r2SCAN+rVV10 predicts that isolated Co_ad on Cu(100) with a 1/4 ML N adlayer (remark: not checked against measurements; the adatom is metastable, as it's lower once it enters or rearranges the surface; the added element's arrangement is assumed) has an activation energy for adatom hopping along the easiest direction of 0.260 eV.